First-principles data

Dichlorobis(cyclopentadienyl)hafnium adsorbed on a full inhibitor layer of aniline (bound by aniline → C6H6N* + ½ H2; 2.0 per nm²), less one molecule per cell, on clean W(110) (1.48 nm² cell) was studied in transition-state theory on r²SCAN+rVV10 (remark: not checked against measurements; with estimated vibrations), where its Arrhenius activation energy of molecular desorption (250 °C) equals 1.76 eV, its log10 of the prefactor of molecular desorption in s⁻¹ (250 °C) equals 18.8, its log10 of the rate constant of molecular desorption in s⁻¹ (150 °C) equals -2.2, its log10 of the rate constant of molecular desorption in s⁻¹ (250 °C) equals 1.8 and its log10 of the rate constant of molecular desorption in s⁻¹ (350 °C) equals 4.5.
hexafluorobutadiene adsorbed on bare Cu2O(111) (coverage 0.81 per nm², intact) was studied in r²SCAN+rVV10 (remark: the surface is metastable, as it has a lower form; a bond of the surface opens), where its shortest bond from adsorbate C to surface O equals 1.31 Å, its largest change in C-C bond length on adsorption equals 0.182 Å and its largest change in C-F bond length on adsorption equals 0.094 Å.
aqueous [Pd(C3H4N2)(OH)(H2O)2]⁺ (square planar, singlet, ligand bound by 1 ring N, protonated at ring N; ligand, in any protonation state: pyrazole) was studied in B3LYP-D4/C-PCM with no outer waters, where its O-H bond length of the most positive H equals 0.974 Å, its zero-point energy equals 360.7 kJ/mol and its coordination number of Pd equals 4.
Within r²SCAN-D4//ωB97X-D3(BJ), gaseous Ir(iPr-amd)(CO)2 (name: dicarbonyl(N,N'-diisopropylacetamidinato)iridium) (remark: not checked against measurements) is found to have a vertical ionization energy of 7.21 eV, an adiabatic ionization energy of 7.01 eV, an adiabatic electron affinity of 0.37 eV and an anion vertical detachment energy of 1.05 eV.
Within ωB97X-D3(BJ), gaseous PtCl3⁺ (singlet, cation of: platinum trichloride) is found to have a zero-point energy of 0.107 eV.
Within HSE06 on r²SCAN geometries, an In atom (neighbours O at 2.10, 2.12, 2.13, 2.14 and 2.30 Å; H at 2.18 Å; nearest metal Zn at 2.85 Å; 2.18 Å from the defect) at an O vacancy holding two H (charge +1; as H2; the missing O was bonded to 2 In, 1 Ga and 1 Zn; nearest metals Zn at 2.2 Å, Ga at 2.3 Å, In at 2.6 Å, In at 2.6 Å and Ga at 3.2 Å) in amorphous InGaZnO4 of low density (4.75 g/cm³) (remark: a learned potential made the glass; this form is never the stable one in HSE06) is found to have a net s spin on the atom (in its PAW sphere) of 0.016 electrons, a net p spin on the atom (in its PAW sphere) of 0.015 electrons and a net d spin on the atom (in its PAW sphere) of 0.010 electrons.
Within HSE06 (partly with r²SCAN force constants) + T-matrix and Boltzmann transport, W on B's site in BN [F-43m] (charge +1, 2 unpaired electrons, no free-carrier scattering, 1e20 defects/cm³) (remark: the same calculation in r2SCAN missed its lab check on dopants that give free carriers; the defect's scattering is probably a little low; leaves out scattering by the defect's spin or reorientation; from a small supercell, whose images affect the defect strongly) is found to have a lattice thermal conductivity at 200 K of 310 W/(m K), a lattice thermal conductivity at 400 K of 292 W/(m K) and a lattice thermal conductivity at 600 K of 261 W/(m K).
Within r²SCAN-D4//ωB97X-D3(BJ), the gas-phase oxidative addition PtCl2(CO) + H2 → PtH2Cl2(CO) (remark: the same calculation in ωB97M-V missed its lab check on transition metals' reaction enthalpies; a species has a lower, rearranged form) is found to have a reaction enthalpy at 298 K of -5.6 kJ/mol.
Within ωB97M-V//PBE0-D3(BJ), the gas-phase reaction Hf(NiPr2)(OMe)3 → Hf(NHiPr)(OMe)3 + propene (remark: not checked against measurements) is found to have an activation enthalpy at 298 K (one step) of 281.1 kJ/mol, a Gibbs energy of activation at 298 K and 1 bar (one step) of 281 kJ/mol, a Gibbs energy of activation at 500 K and 1 bar (one step) of 282 kJ/mol and a Gibbs energy of activation at 700 K and 1 bar (one step) of 282 kJ/mol.
a pair of neutral O and Ag atoms in vacuum (lowest electronic state found, spin-unrestricted) was studied in scalar-relativistic r²SCAN, where its expectation value of S² (1.8 Å apart) equals 0.77.
N in the Σ5 (001) twist grain boundary of BCC Mo (one solute atom per 0.99 nm²) was studied in GGA-PBEsol (remark: the same calculation in r2SCAN missed its lab check), where its segregation energy from an interstitial site in bulk Mo (negative if bound) (most stable site) equals -2.60 eV.
Within LAK on r²SCAN geometries, an O atom (neighbours Zn at 2.01 Å (which has 5 O), In at 2.11 Å (5 O), In at 2.12 Å (5 O), Ga at 2.15 Å (5 O); 2.77 Å from the defect) at an O vacancy (charge +2; the missing O was bonded to 2 In and 1 Ga; nearest metals In at 2.3 Å, In at 2.3 Å, Ga at 2.4 Å, Zn at 2.6 Å and Zn at 3.4 Å) in a-InGaZnO (In:Ga:Zn = 4:2:3) (remark: such values missed their lab check; a learned potential made the glass; the sign means little, as η is near 1) is found to have a quadrupole coupling C_Q of ¹⁷O of -2.58 MHz and a field-gradient asymmetry η of 0.91.
Within r²SCAN with half a core hole, an O atom (neighbours Ga at 1.84 Å (which has 4 O), Zn at 2.00 Å (4 O), In at 2.20 Å (6 O), In at 2.44 Å (6 O)) in a-InGaZnO (In:Ga:Zn = 5:1:3) (defect-free, quenched sample 2, 1 eV broadening, energy scale calibrated to ZnO's measured peak) (remark: such values missed their lab check; a learned potential made the glass) is found to have an onset of the O K-edge absorption (where the cross-section reaches 0.25 Mb) of 532.15 eV, a centroid of the O K-edge absorption (over 528 to 548 eV) of 538.64 eV, a peak energy of the O K-edge absorption (1st of 2 peaks) of 534.0 eV and a peak energy of the O K-edge absorption (2nd of 2 peaks) of 537.5 eV.
Within ωB97M-V//ωB97X-D3(BJ), the gas-phase dissociation Sb(vinyl)3 → Sb(vinyl)2 + C2H3 (remark: not checked against measurements) is found to have a bond dissociation energy at 0 K of 2.70 eV.
a pair of neutral Be and Xe atoms in vacuum (lowest electronic state found, classical scattering by the repulsive part of the potential, by centre-of-mass energy) was studied in scalar-relativistic PBE0 (remark: not checked against measurements), where its momentum-transfer cross section (at 100 eV) equals 2.91 Å², its momentum-transfer cross section (at 300 eV) equals 1.48 Å², its momentum-transfer cross section (at 1000 eV) equals 0.639 Å² and its momentum-transfer cross section (at 3000 eV) equals 0.259 Å².
Within PBEsol on HSE06 geometries, interstitial Re in diamond cubic Si [Fd-3m] (charge -1, spin 1, about Td symmetry, nucleus: Si with 4 Si at 2.35 to 2.36 Å, 8.17 Å from the atom with the most spin, mean of 12 alike) (remark: sensitive to the k-mesh; the isotropic part lacks core polarization) is found to have an isotropic ²⁹Si hyperfine coupling a of -4.41 MHz and an axial ²⁹Si hyperfine coupling b (A∥ = a + 2b) of -0.22 MHz.